formula & space group & functional & unit-cell edge length a [Å] & b [Å] & c-axis lattice parameter [Å] & ρ [g/cm^3] & average nearest-neighbor distance [Å] & distance from cobalt to the closest atom in its first coordination shell [Å] \\
\hline
Co$_{6}$GaAl$_{5}$ & Cmmm & r2SCAN & 3.998 & 11.99 & 5.652 & 6.842 & 2.443 & 2.439 \\